Calculated properties

Task: estimate the LAK on r2SCAN geometries result for an O atom (bonded to 3 In and 1 Ga; 3.47 Å from the defect) at an O vacancy holding two H (charge +2; as one H on metal and a hydroxyl; the missing O was bonded to 4 In; nearest metals In at 2.2 Å, In at 2.2 Å, In at 2.2 Å, In at 2.7 Å and In at 3.8 Å) in amorphous ternary oxide containing indium and gallium in a mole ratio of 3 to 1 (remark: such values missed their lab check; a learned potential made the glass).
Answer: ¹⁷O quadrupole coupling C_Q (eQV_zz/h) -1.65 MHz

Q: What does transition-state theory on ωB97M-V//r2SCAN+rVV10 give for the reaction O-Ni(C5H5)* + H2O → O-Ni(OH)* + CpH (co-reactant's ligand exchange; following O-H* + NiCp2 → O-Ni(C5H5)* + CpH; the grafted Ni is bonded to one O of the surface) on α-cristobalite SiO2(101) terminated by 4.9 non-geminal single silanol groups per nm² (1.63 nm² cell) (remark: r2SCAN+rVV10 missed its lab check on barriers; a higher saddle may lie on the way)?
A: The lg(k/s⁻¹), adsorbed state → TS, at 300 °C is 1.3 and the lg(k/s⁻¹), adsorbed state → TS, at 400 °C is 3.0.

Task: estimate the rev-vdW-DF2 result for the reaction Zr(CH3O)(MeCp)2(CH3)* → Zr(CH3O)(MeCp)2* + CH3* on Al-terminated D023-ZrAl3(110).
Answer: Zr–C distance in the transition state, breaking bond 3.28 angstrom, ν‡ (magnitude of the imaginary frequency, fixed slab) 64 cm-1, Bader charge on the adsorbate in the transition state (net) -0.72 e and ZPE difference between transition state and initial state -0.04 eV

Task: estimate the ωB97M-V/SMD//B3LYP-D4 result for the aqueous cleavage of the Ge-Si bond of Ge(OH)2-Si on an edge of a ten-atom cage cut from silicon and capped with H, as on a (100) face, with Si elsewhere (a cluster model of SiGe) by OH⁻ (3 further explicit waters, etchant at 1 mol/L, associative path) (remark: this method missed its lab check).
Answer: electronic energy of the reactant complex relative to the isolated reactants -69.2 kJ mol⁻¹, TS1 electronic energy relative to the free reactants (Ge-O bond forms) -40.2 kJ mol⁻¹, relative electronic energy of the first intermediate (adduct, separated reactants = 0) -66.5 kJ mol⁻¹, electronic energy ΔE of intermediate 2 (after bond scission, with a new group bound to the centre) referenced to the free reactants -38.6 kJ mol⁻¹, electronic energy ΔE of the third TS (transfer of H) measured from the isolated reactants 7.7 kJ mol⁻¹ and electronic energy change from the isolated reactants to the product complex -64.9 kJ mol⁻¹

Task: estimate the r2SCAN result for an O atom (bonded to 3 In and 1 Zn; 3.75 Å from the defect) at an O vacancy (charge +2; the missing O was bonded to 2 In and 2 Zn; nearest metals Zn at 2.1 Å, In at 2.3 Å, In at 2.3 Å, Zn at 2.4 Å and Zn at 3.5 Å) in amorphous multicomponent oxide with In, Ga and Zn cations in a mole ratio of 2:1:3 (remark: not checked against measurements; a learned potential made the glass; without the cell's charged background, about 0.2 eV higher per unit of positive charge; with the core hole its sign may differ).
Answer: initial-state O 1s core-level binding energy shift relative to the O average in the defect-free film -0.35 eV and initial-state O 1s core-level binding energy shift relative to the same atom in the defect-free structure 0.06 eV

Q: What does r2SCAN+rVV10 give for the reaction AlCH3(g) + H* → AlH(CH3)* (insertion in a surface bond) at a surface C atom at a step's edge on vicinal 4H-SiC(0001) surface with bilayer steps and H termination (2.62 nm² cell)?
A: The r(Al-C), bond formed, in the product geometry is 2.00 angstrom and the r(Al-H), bond formed, in the product geometry is 1.58 angstrom.

Q: What does r2SCAN+rVV10 give for the reaction AlCl3 → AlCl2* + Cl* (dissociative adsorption) on bare monoclinic-phase HfO2(-111) (1.31 nm² cell)?
A: The zero-point correction to the adsorption energy of the unreacted molecule is 0.05 eV and the zero-point correction to the overall reaction energy from separated reactants to product is 0.06 eV.

Task: estimate the PBEsol result for the band of the rock of CH3 bonded to N (the 2nd highest in wavenumber of 3 such; one mode per cell) at the reacting site after the step Si-H* + Mo(NtBu)2(NMe2)2 → Si-Mo(NtBu)2(NMe2)* + HNMe2 on Si(100)-(2×1):H with one H bonded to each Si of every dimer (1.2 nm² cell) (remark: the product may have lower forms).
Answer: harmonic vibrational frequency 1088 cm-1

Q: What does r2SCAN+rVV10 give for the band of the skeletal bend at W bonded to five F and three Ru (mixed with the Ru-F stretch of F bonded to Ru and W; the lower in wavenumber of 2 such; one mode per cell) at the reacting site before the step WF5* → WF4* + F* (earlier: WF6 dissociates at its bond to F) on bare Ru(0001) (1.0 nm² cell) (remark: such values missed their lab check in r2SCAN+rVV10)?
A: The harmonic vibrational frequency is 323 cm-1.

Q: What does DD-PBE0 on HSE06 geometries give for N_i-Sc_Al in w-aluminum nitride (charge 0, spin 1/2, about Cs symmetry, nucleus: Sc with 6 N at 2.03 to 2.78 Å, part of the defect, 2.08 Å from the atom with the most spin) (remark: not checked against measurements; the sign means little, as η is near 1)?
A: The nuclear quadrupole coupling constant of ⁴⁵Sc is -25.7 MHz.

Q: What does ωB97M-V with measured sublimation enthalpies give for the reaction Ir(hfac)(CO)2(g) + NH3(g) → Ir(s) + 2 CF3CHO(g) + HCN(g) + 2 CO(g) + 1/2 H2(g) (hfac: hexafluoroacetylacetonate) (remark: this method missed its lab check)?
A: The 298 K reaction enthalpy is 3.01 eV.

Q: What does a collision-limit estimate on CCSD(T)//PBE0-D3(BJ) give for the gas-phase reaction Re(CO)5 → Re(CO)4 + CO (remark: not checked against measurements; the program warned about an electronic state)?
A: The upper bound on log10(k∞/s⁻¹) at 200 °C is -3.6, the upper bound on log10(k∞/s⁻¹) at 300 °C is 0.2 and the upper bound on log10(k∞/s⁻¹) at 400 °C is 2.9.

Task: estimate the optB86b-vdW on r2SCAN geometries result for Y migration by the vacancy mechanism in ZrN [Fm-3m] (on Zr's site, paired with a vacancy of Zr) (remark: not checked against measurements; activation energies built on it missed their lab check).
Answer: migration barrier in all three dimensions 4.45 eV and E_saddle,max (solute hops) − E_min (solute–vacancy pair) 4.08 eV

Task: estimate the rev-vdW-DF2 result for the reaction Ni(iPr-dad)2* → Ni(CH3CH(CH3)NCHCHNC(CH3)CH3)(iPr-dad)* + H* on Al-terminated Ni2Al3(10-11) (iPr-dad: 1,4-diisopropyl-1,4-diazabutadiene) (remark: a reactant or product has no intact minimum).
Answer: C–H distance in the transition state, breaking bond 1.78 angstrom, ν‡ (magnitude of the imaginary frequency, fixed slab) 344 cm-1, Bader charge on the adsorbate in the transition state (net) -1.84 e and ZPE difference between transition state and initial state -0.13 eV

Task: estimate the ωB97M-V//ωB97X-D3(BJ) result for the gas-phase dissociation Co(vtms)(CO)2(NO)⁺ → Co(vtms)(CO)(NO)⁺ (rearranged) + CO (vtms: vinyltrimethylsilane) (remark: not checked against measurements; far from the other functionals; spin-contaminated).
Answer: energy change on dissociation at 0 K 0.72 eV

Q: What does DD-PBE0 give for nitrogen substituting for oxygen in amorphous indium gallium zinc oxide (In:Ga:Zn = 3:1:1) (at an O site originally bonded to Zn at 1.92 Å, In at 2.06 Å, In at 2.08 Å, Fermi level at the conduction band minimum, against ½N2 and ½O2) (remark: a learned potential made the glass; not checked against measurements, and a related check on crystals missed; one site in one model; includes a lasting rearrangement of the glass)?
A: The defect formation energy, q = +1 is 5.23 eV.

Task: estimate the r2SCAN result for a suspended 1.34 nm diameter [0001]-oriented nanowire of tantalum nitride [P-6m2] (38 atoms per repeat, as Ta19N19) (remark: this method missed its lab check on elements' work functions; magnetic here, unlike the bulk, perhaps spuriously).
Answer: work function 4.65 eV

Q: What does r2SCAN give for Zn on Al's site next to interstitial H in alpha-Al2O3 [R-3c] (net spin 2 μB at charge +2 and 1 μB at charge +1) (remark: it has rearranged away from the named sites; one vibration describes it poorly; one charge would lose its carrier to a band; such values missed their lab check)?
A: The ħω_eff, charge state q = +2, along the +2/+1 configuration coordinate is 17 meV, the Huang–Rhys factor for lattice relaxation after the charge-state change +2 → +1, evaluated in charge state +1 is 31, the ħω_eff, charge state q = +1, along the +2/+1 configuration coordinate is 26 meV and the FWHM at 0 K of the luminescence from electron capture by a centre of charge +2 is 0.50 eV.

Q: What does r2SCAN+rVV10 on rescaled PBEsol geometries give for a kink in a step parallel to the [011] direction on the (100) facet of rhodium [Fm-3m] (unreconstructed, from the vicinal (29 -5 3) surface with kinks 10.7 Å apart and terraces 9.7 Å wide) (remark: this method missed its lab check; not converged with the slab's thickness or the k-mesh)?
A: The E_kink is 217 meV, the mean thermal kink spacing x0 (independent-kink estimate, 25 °C) is 610 nm, the mean thermal kink spacing x0 (independent-kink estimate, 200 °C) is 27 nm and the mean thermal kink spacing x0 (independent-kink estimate, 400 °C) is 5.9 nm.

Task: estimate the HSE06 result for the Nb_Zr defect in monoclinic zirconia (charge 0, spin 1/2, about C1 symmetry, nucleus: Nb with 7 O at 2.00 to 2.27 Å, part of the defect and with the most spin).
Answer: site spin magnetisation (Voronoi-cell integration) 0.771 electrons, site-projected net spin of s character (PAW sphere) 0.006 electrons, PAW-sphere p spin population of the atom 0.007 electrons and Nd↑ − Nd↓ in the atom's PAW sphere 0.753 electrons

Task: estimate the r2SCAN ΔSCF on r2SCAN+rVV10 geometries result for a surface O atom (bonded to H and 3 La, and to Zr of the adsorbate; donating an H bond to O; 0.1 Å below the adsorbate-free surface's top heavy atom) beside the adsorbed product of the step O-Zr(NMe2)3* + H2O → O-Zr(NMe2)2(OH)* + HNMe2 (earlier: Zr(NMe2)4 binds at O-H and loses NMe2 as HNMe2) on hydroxylated hexagonal La2O3(0001), with 10.0 OH per nm² (coverage 0.83 per nm²) (remark: its lab check passed, but had no case like this; one of several forms of this termination; the surface is metastable, as it has a lower form; the product may have lower forms; a little less sure, as it converged slowly).
Answer: EB(O 1s) (adsorbate-free surface E_vac = 0, calibrated to one experimental line) 534.15 eV

Task: estimate the RPBE result for Cu/Al(111) (single adatom, 3% biaxial compression) (remark: not checked against measurements).
Answer: ΔE_hop, easy direction 0.043 eV and surface exchange barrier 0.522 eV

Task: estimate the r2SCAN result for C_i migration in TiCo [Pm-3m] (at the highest saddle for diffusion in three dimensions, C next to 3 Co and 4 Ti, host Co displaced off the lattice sites) (remark: run without spin, though r2SCAN and PBEsol would make the crystal ferromagnetic).
Answer: shortest carbon-cobalt distance 1.87 angstrom, shortest carbon-titanium distance 2.05 angstrom, C–vacancy distance (vacancy on the nearest ideal Co site) 1.02 angstrom and carbon hopping distance 1.95 angstrom

Task: estimate the BEEF-vdW on rev-vdW-DF2 geometries result for an ordered monolayer of the phosphonic acid C12H24F3O3P (R-PO(OH)2 → RPO3H* + ½ H2, R = 12,12,12-trifluorododecyl) on bare Ag(111) (remark: not checked against measurements; a small difference, which magnifies errors).
Answer: ΔE per added molecule (3.47 → 3.97 molecules/nm², ΔE < 0 favorable) -1.4 eV and ΔE per added molecule (3.97 → 4.63 molecules/nm², ΔE < 0 favorable) 0.2 eV

Q: What does r2SCAN+rVV10 give for an IrAl(110)/FE-HfO2(001) (Pca2_1)/IrAl(110) junction at zero bias (short circuit) (8 cation planes thick, CsCl-type IrAl strained to fit the film, abrupt single-domain model, polarization counted from cubic fluorite, polarized from bottom to top, with one O moved from the film's outermost layer into the electrode at the bottom interface, one per 79 Å², neutral cell, planes counted from the interface that the polarization points away from) (remark: not checked against measurements)?
A: The PDOS of cation plane 7 at the Fermi level is 0.0039 per eV per cation and the PDOS of cation plane 8 at the Fermi level is 0.062 per eV per cation.

Task: estimate the r2SCAN+rVV10 result for the etch step (*N)GeF3 + HF(g) → *NH + GeF4(g) (HF breaking the last Ge-N back bond; once the site has reacted with 2 HF; Ge in place of the reacting Si atom; the site also has a dative bond to *NH; the site also has a dative bond to *NH2) on (0001) face of beta-Si3N4 carrying 6.0 NH2 and 6.0 NH groups per square nanometer (1.50 nm² cell) (remark: the reference surface relaxed to a lower form).
Answer: slab HOMO energy vs. vacuum before the reaction step -5.26 eV and position of the slab's lowest empty level prior to reaction, with the vacuum level set to zero -1.10 eV

Task: estimate the ωB97M-V//ωB97X-D3(BJ) result for the pre-abstraction complex for Zn(C2H5)2 + NH2 → Zn(CH3CH)(C2H5) + NH3 (gas phase) (doublet) (remark: not checked against measurements).
Answer: H − H(separated reactants) at 298 K -94.9 kJ mol⁻¹

Q: What does harmonic transition-state theory on optB88-vdW//rev-vdW-DF2 give for Cp abstraction from adsorbed AlCpCl2, giving adsorbed AlCl2 and adsorbed Cp, on Al/Ir-terminated IrAl(110) (remark: the same calculation in rev-vdW-DF2 missed its lab check on barriers; an adsorbate's ring lies on the surface, and has nearly left its metal)?
A: The log₁₀ of the forward rate constant kf (s⁻¹) at 200 °C is 6.2, the log₁₀ of the forward rate constant kf (s⁻¹) at 300 °C is 7.7 and the log₁₀ of the forward rate constant kf (s⁻¹) at 400 °C is 8.8.

Task: estimate the PBE0-D3(BJ)//ωB97X-D3(BJ) result for the gas-phase ligand exchange Ir(acac)(CO)2 + AlH(CH3)2 → IrH(CO)2 + Al(acac)(CH3)2 (acac: acetylacetonate) (remark: not checked against measurements; a lower saddle may exist).
Answer: singlet TS enthalpy at 298 K with respect to the isolated reactants (step 1 of 2) -58.2 kJ mol⁻¹

Q: What does r2SCAN give for Na on Cu's site next to interstitial H in Cu2O [Pn-3m] (charge +1, atom: Cu with 2 O at 1.98 to 1.99 Å and 2 Cu at 2.37 to 2.58 Å, 2.6 Å from the defect)?
A: The Cu Bader charge q (ground state) is 0.46 e and the Bader charge difference Δq of Cu (defective minus pristine crystal) is -0.09 e.

Task: estimate the LAK with a full core hole on r2SCAN geometries result for an O atom (neighbours Ga at 1.86 Å (which has 4 O), Ga at 1.90 Å (4 O), Ga at 1.90 Å (4 O)) in amorphous ternary oxide containing gallium and zinc in a mole ratio of 1 to 1 (defect-free, quenched sample 3, 1 eV broadening, energy scale calibrated to ZnO's measured peak) (remark: such values missed their lab check; a learned potential made the glass).
Answer: O K-edge XANES onset energy at σ = 0.25 Mb 533.03 eV, centroid energy of the O K-edge absorption spectrum between 528 and 548 eV 538.62 eV, 1st peak energy in O K-XANES (of 2 peaks) 535.3 eV and E_peak (O K-edge XAS, 2nd of 2 peaks) 537.9 eV

Q: What does LAK on r2SCAN geometries give for an O atom (bonded to 3 Ga; to 4 Ga without the defect; 3.39 Å from the defect) at an O vacancy (charge 0; the missing O was bonded to 2 Ga; nearest metals Ga at 1.4 Å, Ga at 1.6 Å, Ga at 2.7 Å, Ga at 3.6 Å and Ga at 3.6 Å) in Ga2O3 (amorphous) (remark: such values missed their lab check; a learned potential made the glass)?
A: The ¹⁷O quadrupole coupling C_Q (eQV_zz/h) is 4.45 MHz.